reaction TiCl4(g) + 3 Al(CH3)3(g) → Al3Ti(s) + 5/2 C2H6(g) + 4 CH3Cl(g); rev-vdW-DF2 (remark: this method missed its lab check, putting depositions too far uphill); electronic reaction energy ΔE$_r$: 2.33 eV; reaction free energy at 200 °C with each gas at 1 bar: 2.09 eV; reaction free energy at 300 °C with each gas at 1 bar: 1.99 eV; reaction free energy at 400 °C with each gas at 1 bar: 1.90 eV
reaction 2 CoCp(CO)2(g) + 5 Al(CH3)3(g) + 15/2 H2(g) → Co2Al5(s) + 2 CH3CHCH2(g) + 2 C2H4(g) + 4 CO(g) + 10 CH3(g) + 5 CH4(g); r²SCAN+rVV10//rev-vdW-DF2 (remark: this method missed its lab check, putting depositions too far uphill); electronic reaction energy ΔE$_r$: 11.10 eV; reaction free energy at 200 °C with each gas at 1 bar: 5.70 eV; reaction free energy at 300 °C with each gas at 1 bar: 4.54 eV; reaction free energy at 400 °C with each gas at 1 bar: 3.43 eV
reaction 3 Rh(CH2CHCH2)(CO)2(g) + 4 SiH3CH3(g) → Rh3Si4(s) + 13/3 CH3CHCH2(g) + 6 CO(g) + 13/2 H2(g); optB88-vdW//rev-vdW-DF2 (remark: this method missed its lab check, putting depositions too far uphill); electronic reaction energy ΔE$_r$: -0.39 eV; reaction free energy at 200 °C with each gas at 1 bar: -6.65 eV; reaction free energy at 300 °C with each gas at 1 bar: -7.83 eV; reaction free energy at 400 °C with each gas at 1 bar: -9.01 eV
reaction Ni(CH2CHCH2)Cp(g) + 6 SiH2I2(g) → NiSi2(s) + CpH(g) + 4 SiHI3(g) + CH3CHCH2(g) + 3 H2(g); RPBE//rev-vdW-DF2 (remark: this method missed its lab check, putting depositions too far uphill); electronic reaction energy ΔE$_r$: -1.92 eV; reaction free energy at 200 °C with each gas at 1 bar: -2.76 eV; reaction free energy at 300 °C with each gas at 1 bar: -2.94 eV; reaction free energy at 400 °C with each gas at 1 bar: -3.13 eV
reaction Rh(Me-amd)(CO)2(g) + 5/2 O3(g) → Rh(s) + 2 HCN(g) + 3 CO(g) + 5/2 O2(g) + CH4(g) + 3/2 H2O(g), Me-amd: N,N'-dimethylacetamidinate; r²SCAN+rVV10//rev-vdW-DF2 (remark: this method missed its lab check, putting depositions too far uphill); electronic reaction energy ΔE$_r$: -4.72 eV; reaction free energy at 200 °C with each gas at 1 bar: -9.64 eV; reaction free energy at 300 °C with each gas at 1 bar: -10.59 eV; reaction free energy at 400 °C with each gas at 1 bar: -11.52 eV
net deposition reaction NbCl$_5$ (g) + 13⁄2 SiH$_2$I$_2$ (g) -> NbSi$_2$ (s) + 5⁄4 SiCl$_4$ (g) + 13⁄4 SiI$_4$ (g) + 13⁄2 H$_2$ (g); optB88-vdW//rev-vdW-DF2 (remark: this method missed its lab check, putting depositions too far uphill); electronic reaction energy ΔE$_r$: -1.84 eV; reaction free energy at 200 °C with each gas at 1 bar: -3.04 eV; reaction free energy at 300 °C with each gas at 1 bar: -3.24 eV; reaction free energy at 400 °C with each gas at 1 bar: -3.46 eV
reaction 2 Ru(chd)(CO)3(g) + 3 SiH4(g) → Ru2Si3(s) + 2 C6H6(g) + 6 CO(g) + 8 H2(g), chd: 1,3-cyclohexadiene; r²SCAN+rVV10//rev-vdW-DF2 (remark: this method missed its lab check, putting depositions too far uphill); electronic reaction energy ΔE$_r$: 2.11 eV; reaction free energy at 200 °C with each gas at 1 bar: -5.51 eV; reaction free energy at 300 °C with each gas at 1 bar: -6.89 eV; reaction free energy at 400 °C with each gas at 1 bar: -8.28 eV
reaction 9 RhSi(s) + Rh(acac)3(g) → 2 Rh5Si3(s) + 3 SiO2(s) + 39/4 C(s) + 21/4 CH4(g), acac: acetylacetonate; rev-vdW-DF2 (remark: this method missed its lab check, putting depositions too far uphill); electronic reaction energy ΔE$_r$: -16.01 eV; reaction free energy at 200 °C with each gas at 1 bar: -18.42 eV; reaction free energy at 300 °C with each gas at 1 bar: -18.85 eV; reaction free energy at 400 °C with each gas at 1 bar: -19.25 eV